r2SCAN+rVV10 predicts that a free-standing (112) film of 8 cation layers cut from tetragonal (P42/nmc) HfO2 (indexed on a 3.6 × 3.6 × 5.2 Å cell, with 3 × (O added as a peroxide) on each face per 36 Å² cell) (remark: not checked against measurements; it may have no barrier to the lower form; only metastable) has a mean bond length of peroxide O bound to 3 cations (at the surface) of 2.15 Å and a mean Bader charge of peroxide O bound to 3 cations (at the surface) of -0.79 e.